Simulation summary

According to r2SCAN meta-GGA, the (30-1) face of Cr2TiTe4 in C2/m has a specific surface energy of 0.38 J m⁻².
At the r2SCAN meta-GGA level, the (01-12) face of Ir2Cu in P-3m1 shows a specific surface energy of 2.53 J m⁻².
At the r2SCAN meta-GGA level, the (104) face of LaYMn4Si4 in P4/mmm shows a specific surface energy of 1.38 J m⁻².
At the r2SCAN meta-GGA level, the (310) face of K3SrNb4O12 in Im-3m shows a specific surface energy of 1.24 J m⁻².